Calculated properties

PBEsol on HSE06 geometries run on baddeleyite-type HfO2, S–Ca complex (S_O–Ca_Hf), charge -1, spin 1/2, on the O site with 3 Hf at a mean 2.08 Å, about C1 symmetry (remark: this charge is never the stable one) finished: net spin on all the Ca atoms = 0.02 electrons, net spin on all the Hf atoms = 0.02 electrons, net spin on all the O atoms = 0.44 electrons, net spin on all the S atoms = 0.53 electrons
PBEsol ΔSCF on r2SCAN+rVV10 geometries run on hydroxylated rutile SnO2(110) with 4.7 terminal and 4.7 bridging OH per nm², F atom (in F5W; bonded to W) of the adsorbed product of the step O-H* + WF6 → O-WF5* + HF, coverage 0.78 per nm² (remark: its lab check passed, but had no case like this; the product may have lower forms; less sure, as electrons probably drifted into a level that the hole pulls down) finished: core-level F 1s binding energy (from the vacuum level of the adsorbate-free surface, calibrated to one measured line) = 690.16 eV
ωB97M-V//r2SCAN+rVV10 run on (0001) surface of LaF3, ligand transfer F* + AlCl2(CH3) → Cl* + AlFCl(CH3), which hands Cl to a top La atom (originally bonded to 9 F), 1.33 nm² cell (remark: r2SCAN+rVV10 missed its lab check on barriers; a higher saddle may lie on the way; a lower path may exist; other bonds change too) finished: activation barrier (from the adsorbed state) = 0.83 eV, transition-state energy (relative to the separated reactants) = -1.40 eV, reverse barrier (from the adsorbed products) = 1.38 eV, overall barrier (largest rise from any state to a later one, desorption included) = 2.37 eV
r2SCAN with HSE06 band edges run on B-Nb2O5 (C2/c), interstitial N, in the growth that favours it most, with chemical potentials relative to the elements of -1.03 eV for N (remark: a lower state may be missing; not checked against measurements) finished: formation energy with Fermi level at valence band top (charge -3) = 14.66 eV
optB86b-vdW run on a bilayer of PtSSe (Se-Pt-S from the bottom) on HfS2 sliding from AbC AcB to AbC BaC stacking, sites lettered from the bottom, anions in capitals, strained to a common lattice (remark: not checked against measurements; sensitive to the choice of valence shells) finished: interlayer binding energy (in AbC AcB stacking) = 21.59 meV/Å², sliding barrier (out of AbC AcB stacking) = 22.73 meV per unit cell, sliding barrier per area (out of AbC AcB stacking) = 2.005 meV/Å², sliding barrier (out of AbC BaC stacking) = 5.68 meV per unit cell, peak interlayer shear stress (out of AbC AcB stacking) = 399 MPa
r2SCAN+rVV10 run on uncharged 180° domain wall in an SnS-type monolayer of Sn2STe (Sn and S above, Sn and Te below), started on a row with an upper metal, two walls per 10 cells (remark: not checked against measurements; the wall may be at a saddle, and functionals differ widely) finished: wall energy (negative if stripes are preferred) = 72.15 meV/Å, wall width (from the steepest gradient between rows) = 7.3 Å, peak polar displacement between the walls as a share of the uniform layer's = 1.09
DD-PBE0 on HSE06 geometries run on HfZrO4 (Pc), Al on Zr's site next to Y on Zr's site, polar orthorhombic phase, Hf and Zr in alternate (001) planes, charge -1, spin 1/2, about C1 symmetry, nucleus: Hf with 7 O at 2.06 to 2.32 Å, 3.58 Å from the atom with the most spin (remark: this charge is never the stable one; the isotropic part lacks core polarization) finished: isotropic ¹⁷⁷Hf hyperfine coupling a = -4.61 MHz, axial ¹⁷⁷Hf hyperfine coupling b (A∥ = a + 2b) = 0.33 MHz
r2SCAN+rVV10 run on polar o-HfO2 (Pca21) with 12.5% La on the cation sublattice in adjacent-site clusters and 3.12% compensating vacancies on the O sublattice, stress-free, Hf28La4O62 cell, uniform polarization reversal with oxygen crossing the cation planes, through Pbcm (remark: not checked against measurements; the polar phase is strongly distorted) finished: switching barrier = 227.4 meV per formula unit, energy of the reversed state relative to the start, with the dopants left in place = 0.1 meV per formula unit, spontaneous polarization (half the charge switched along c) = 80.6 μC/cm²
DFT (r2SCAN) run on amorphous Ga-Zn oxide (Ga:Zn = 5:1), O atom (bonded to 3 Ga; 2.91 Å from the defect) at an O vacancy holding one H (charge -1; as H on metal; the missing O was bonded to 3 Ga; nearest metals Ga at 1.5 Å, Ga at 1.5 Å, Ga at 1.8 Å, Ga at 3.3 Å and Ga at 3.5 Å) (remark: not checked against measurements; a learned potential made the glass; metals trap two of the electrons; without the cell's charged background, about 0.2 eV higher per unit of positive charge; with the core hole its sign may differ) finished: initial-state O 1s binding-energy shift (relative to its element's mean in the defect-free film) = -0.29 eV, initial-state O 1s binding-energy shift (relative to the same atom without the defect) = -0.20 eV
r2SCAN on HSE06 geometries run on 2H-AlN, S–Ga complex (S_N–Ga_Al), charge 0, spin 1/2, about Cs symmetry, nucleus: Ga with 3 N at 1.96 to 1.97 Å, 1 S at 2.36 Å and 1 Al at 2.63 Å, part of the defect and with the most spin finished: quadrupole coupling eQVzz/h of ⁶⁹Ga = 10.1 MHz, net spin on the atom (in its Voronoi cell) = 0.288 electrons
optB88-vdW//rev-vdW-DF2 run on N2 on (0001)-oriented ruthenium with a preadsorbed MeCp density of 1.9 × 10¹⁴ cm⁻², 1.59 nm² cell (remark: the same calculation in rev-vdW-DF2 missed its lab check on clean surfaces; the clean surface's cell may differ in width) finished: change in adsorption energy from the clean surface (positive if weaker) = -0.10 eV
DFT (LDA) run on perovskite SrTiO3:Ba (4 Ba_Sr per 8 f.u.), one quasi-random cell, (111) film at 0% biaxial strain, space group Cc (remark: not checked against measurements; for one orientation of the dopants) finished: strain energy relative to the stress-free cell = -0.3 meV per formula unit, mean in-plane stress (positive if tensile) = 0.0 GPa